Crystal	Symmetry	System	Theory	Remark	Result
amorphous In-Ga-Zn oxide (In:Ga:Zn = 2:1:1)	-	In atom (neighbours O at 2.10, 2.11, 2.20 and 2.22 Å; H at 1.80 Å; nearest metal In at 3.28 Å; 1.8 Å from the defect) at an O vacancy holding one H (charge +1; as H on metal; the missing O was bonded to 3 In and 1 Zn; nearest metals In at 1.9 Å, In at 2.5 Å, Zn at 2.6 Å, In at 2.7 Å and In at 3.3 Å)	r2SCAN	such values missed their lab check, which had only other elements; a learned potential made the glass; includes a lasting rearrangement of the glass	¹¹⁵In NMR quadrupolar coupling parameter C_Q -240 MHz; asymmetry parameter η of the electric field gradient tensor 0.32
wurtzite ZnO	P63mc	N on O's site, charge -1, no free-carrier scattering, 1e20 defects/cm³, 300 K, relaxation-time approximation	HSE06 (partly with r2SCAN force constants) + T-matrix and Boltzmann transport	the same calculation in r2SCAN missed its lab check on dopants that give free carriers; the defect's scattering is probably a little low	frequency below which phonons contribute 50% of κ_L 2.1 THz; phonon mean free path at 50% cumulative thermal conductivity 170 nm
unpassivated W(110) surface	-	reaction SiH2Cl2 → SiH2Cl* + Cl* (dissociative adsorption), 1.13 nm² surface cell	r2SCAN+rVV10	-	TS bond length of the Si–Cl bond that is cleaved 2.55 Å; lower bound on the imaginary mode frequency at the first-order saddle point 140 cm-1
alpha-quartz SiO2	P3221	interstitial F next to interstitial H, charge -1, spin 1/2, about C1 symmetry, nucleus: O with 2 Si at 1.60 to 1.62 Å, 2.57 Å from the atom with the most spin, the higher in isotropic coupling's size of 2 such	r2SCAN on HSE06 geometries	this charge is never the stable one; in a test radical the isotropic part was over 25% off the all-electron value	¹⁷O isotropic hyperfine coupling constant -7.17 MHz; b(¹⁷O) in A∥ = a + 2b -2.83 MHz
wurtzite-structure GaN with 41.7% of its cation sites occupied by Sc	-	(0001) film, +1% biaxial strain, Ga28Sc20N48 SQS cell, homogeneous polarization switching via the h-BN-like structure	PBEsol	the same calculation in r2SCAN+rVV10 missed its lab check; real films switch at far lower fields	ideal coercive field from the steepest point of the switching energy profile, forward 16.3 MV/cm; intrinsic coercive field from the maximum slope of the switching path, backward 16.3 MV/cm
a free-standing (111) film of 10 cation layers cut from polar orthorhombic (Pca21) ZrO2	-	polar axis c, bare	LDA on r2SCAN+rVV10 geometries	not checked against measurements; includes the effect of the field from its faces' net charge	surface excess energy per unit area relative to the parent crystal, averaged over both sides 1.693 J/m2; ΔE_tot w.r.t. the bulk P21/c phase 281.9 meV per cation
reaction SiH* → H* + Si* on Si/Ti-terminated C54-TiSi2(131) (axes a < b < c)	-	-	r2SCAN+rVV10//rev-vdW-DF2	the same calculation in rev-vdW-DF2 missed its lab check	E_TS − E_IS, with the adsorbed reactant as initial state 0.22 eV
La-doped antipolar orthorhombic Pbca Hf0.5Zr0.5O2 with 6.25% La on the cation sites and 1.56% charge-compensating O vacancies on the O sites	-	in-plane cell vectors of the polar phase's (111) plane scaled by +2% biaxial strain, own orientation of lowest energy, one special quasi-random Hf15Zr15La2O63 cell	PBEsol	not checked against measurements	shortest cell edge in the pseudocubic setting 5.083 Å; intermediate pseudocubic lattice parameter 5.134 Å; longest pseudocubic lattice constant 5.299 Å
sphalerite-structure AlN:Lu (16.7 at.% of cations)	-	cell and ions relaxed to zero stress, single Al40Lu8N48 SQS cell	r2SCAN+rVV10	-	effective coordination number (ECN) of Al 4.0; mean bond distance of Al to its bonded neighbours 1.906 Å; effective coordination number (ECN) of Lu 4.0; mean bond distance of Lu to its bonded neighbours 2.143 Å; effective coordination number (ECN) of N 3.8; mean bond distance of N to its bonded neighbours 1.925 Å
elementary step AlCl3* + * → AlCl2* + Cl* on Cu(111)	-	-	harmonic transition-state theory on optB88-vdW//rev-vdW-DF2	the same calculation in rev-vdW-DF2 missed its lab check on barriers	200 °C forward rate constant, log10(k/s⁻¹) 10.0; 300 °C forward rate constant, log10(k/s⁻¹) 10.5; 400 °C forward rate constant, log10(k/s⁻¹) 10.8; log10(k_rev/s⁻¹) at 300 °C, per site at unit coverages 11.9; base-10 logarithm of the reactive sticking coefficient at 300 °C 0.0
La4Pb3	I-43d	r2SCAN structure	LAK + Boltzmann transport with a constant mean free path	not checked against measurements; its Fermi surface is small, so slight doping could change this greatly; it has a gap, or nearly one, in some functional, so may be no metal	orbital magnetoresistance with the field perpendicular to the current (three-axis average, field × mean free path = 100 T nm) 10 %; orbital magnetoresistance with the field perpendicular to the current (three-axis average, field × mean free path = 1000 T nm) 310 %; longitudinal orbital MR (three-axis average, field × mean free path = 100 T nm) 1.6 %; longitudinal orbital MR (three-axis average, field × mean free path = 1000 T nm) 11 %
B-tantalum(V) oxide	-	Au_i, optimal growth conditions for doping, Au at 0 eV on a chemical-potential scale where the pure element is 0	r2SCAN with HSE06 band edges	a lower state may be missing; an unsure finite-size correction; not checked against measurements	formation energy in the +5 charge state with the Fermi level at the valence band maximum -5.41 eV; formation energy in the +4 charge state with the Fermi level at the valence band maximum -4.16 eV